Simulation summary

[r2SCAN+rVV10] a free-standing (101) film of 8 cation layers cut from polar orthorhombic (Pca21) HfO2, polar axis c, at -1.5% biaxial strain, bare, faces named by its polarization as cut (remark: not checked against measurements; the film left that phase as it relaxed, and what it became depends on the search): effective coordination number in cation layer 7 (counted from the polarization's positive face) = 6.1, effective coordination number in cation layer 8 (counted from the polarization's positive face) = 4.8
[r2SCAN+rVV10] a free-standing (-101) film of 16 cation layers cut from monoclinic (P21/c) Hf0.5Zr0.5O2, Hf and Zr in alternate planes, bare (remark: not checked against measurements): effective coordination number in cation layer 7 (counted from the surface, mean of both faces) = 6.8, effective coordination number in cation layer 8 (counted from the surface, mean of both faces) = 6.8
[r2SCAN+rVV10] a free-standing (011) film of 8 cation layers cut from polar orthorhombic (Pca21) ZrO2, polar axis c, with 1 × (O replaced by N on the positive face and O replaced by F on the negative face) per 38 Å² cell (remark: not checked against measurements): effective coordination number in cation layer 7 (counted from the polarization's positive face) = 6.8, effective coordination number in cation layer 8 (counted from the polarization's positive face) = 5.2